- HZO in Pc, no. 7, substitutional Rh on the Hf site, ordered alloy, lowest-energy configuration for each charge state: HSE06 (remark: the supercell may bias an open shell's anisotropy; not checked against measurements) lowest principal value of the elastic dipole (positive if it expands the crystal) (charge 0) -5.5 eV, middle principal value of the elastic dipole (positive if it expands the crystal) (charge 0) -2.0 eV, highest principal value of the elastic dipole (positive if it expands the crystal) (charge 0) 4.9 eV
- 4H-silicon carbide, substitutional As on the Si site complexed with substitutional O on the C site, lowest-energy configuration for each charge state: DD-r²SCAN (remark: not checked against measurements) lowest principal value of the elastic dipole (positive if it expands the crystal) (charge +1, Fermi level at the valence band top) -4.0 eV, middle principal value of the elastic dipole (positive if it expands the crystal) (charge +1, Fermi level at the valence band top) 0.9 eV, highest principal value of the elastic dipole (positive if it expands the crystal) (charge +1, Fermi level at the valence band top) 20.4 eV
- β-Si3N4 in P63/m, C on Si's site next to interstitial H, in its lowest form at each charge: DD-r²SCAN (remark: not checked against measurements) lowest principal value of the elastic dipole (positive if it expands the crystal) (charge -3, Fermi level at the valence band top) -4.3 eV, middle principal value of the elastic dipole (positive if it expands the crystal) (charge -3, Fermi level at the valence band top) 10.7 eV, highest principal value of the elastic dipole (positive if it expands the crystal) (charge -3, Fermi level at the valence band top) 20.7 eV
- beta-gallium oxide, substitutional In on the Ga site complexed with a Ga vacancy, lowest-energy configuration for each charge state: r2SCAN (remark: the supercell may bias an open shell's anisotropy; not checked against measurements) lowest principal value of the elastic dipole (positive if it expands the crystal) (charge -1, Fermi level at the valence band top) 0.0 eV, middle principal value of the elastic dipole (positive if it expands the crystal) (charge -1, Fermi level at the valence band top) 6.0 eV, highest principal value of the elastic dipole (positive if it expands the crystal) (charge -1, Fermi level at the valence band top) 12.8 eV
- hafnium oxide in Pca2_1, no. 29, substitutional F on the O site complexed with a H interstitial defect, lowest-energy configuration for each charge state: r2SCAN (remark: not checked against measurements) lowest principal value of the elastic dipole (positive if it expands the crystal) (charge 0) -1.2 eV, middle principal value of the elastic dipole (positive if it expands the crystal) (charge 0) 4.3 eV, highest principal value of the elastic dipole (positive if it expands the crystal) (charge 0) 8.6 eV
- wurtzite gallium nitride in P6_3mc, no. 186, substitutional Re on the Ga site, lowest-energy configuration for each charge state: HSEsol (remark: not checked against measurements) lowest principal value of the elastic dipole (positive if it expands the crystal) (charge +2, Fermi level at the valence band top) 1.2 eV, middle principal value of the elastic dipole (positive if it expands the crystal) (charge +2, Fermi level at the valence band top) 9.9 eV, highest principal value of the elastic dipole (positive if it expands the crystal) (charge +2, Fermi level at the valence band top) 9.9 eV
- diamond cubic silicon, As substitutional complexed with a F interstitial defect, lowest-energy configuration for each charge state: DD-r²SCAN (remark: the pair may not be bound) lowest principal value of the elastic dipole (positive if it expands the crystal) (charge +2, Fermi level at the valence band top) 5.4 eV, middle principal value of the elastic dipole (positive if it expands the crystal) (charge +2, Fermi level at the valence band top) 5.7 eV, highest principal value of the elastic dipole (positive if it expands the crystal) (charge +2, Fermi level at the valence band top) 17.9 eV
- anatase titanium dioxide in I4_1/amd, no. 141, substitutional Mg on the Ti site complexed with an O vacancy, lowest-energy configuration for each charge state: r2SCAN (remark: not checked against measurements) lowest principal value of the elastic dipole (positive if it expands the crystal) (charge 0) 2.8 eV, middle principal value of the elastic dipole (positive if it expands the crystal) (charge 0) 4.9 eV, highest principal value of the elastic dipole (positive if it expands the crystal) (charge 0) 8.7 eV
- wurtzite aluminum nitride, substitutional C on the N site complexed with substitutional Ti on the Al site, lowest-energy configuration for each charge state: DD-r²SCAN (remark: not checked against measurements) lowest principal value of the elastic dipole (positive if it expands the crystal) (charge +1, Fermi level at the valence band top) 7.9 eV, middle principal value of the elastic dipole (positive if it expands the crystal) (charge +1, Fermi level at the valence band top) 8.2 eV, highest principal value of the elastic dipole (positive if it expands the crystal) (charge +1, Fermi level at the valence band top) 8.2 eV
- IGZO in P2/m, no. 10, Ga-on-Zn antisite defect complexed with a Zn-on-Ga antisite defect, no cation disorder, lowest-energy defect geometry at each charge: r2SCAN (remark: not checked against measurements) lowest principal value of the elastic dipole (positive if it expands the crystal) (charge 0) -1.3 eV, middle principal value of the elastic dipole (positive if it expands the crystal) (charge 0) 0.9 eV, highest principal value of the elastic dipole (positive if it expands the crystal) (charge 0) 1.6 eV
- alpha-Al2O3 in R-3c, interstitial Ni, in its lowest form at each charge: r2SCAN (remark: the supercell may bias an open shell's anisotropy; not checked against measurements) lowest principal value of the elastic dipole (positive if it expands the crystal) (charge +1, Fermi level at the valence band top) 9.3 eV, middle principal value of the elastic dipole (positive if it expands the crystal) (charge +1, Fermi level at the valence band top) 12.9 eV, highest principal value of the elastic dipole (positive if it expands the crystal) (charge +1, Fermi level at the valence band top) 28.0 eV
- bixbyite indium oxide, substitutional F on the O site complexed with substitutional Mg on the In site, lowest-energy configuration for each charge state: HSEsol (remark: the supercell may bias an open shell's anisotropy; not checked against measurements) lowest principal value of the elastic dipole (positive if it expands the crystal) (charge +1, Fermi level at the valence band top) -3.5 eV, middle principal value of the elastic dipole (positive if it expands the crystal) (charge +1, Fermi level at the valence band top) -2.4 eV, highest principal value of the elastic dipole (positive if it expands the crystal) (charge +1, Fermi level at the valence band top) -0.4 eV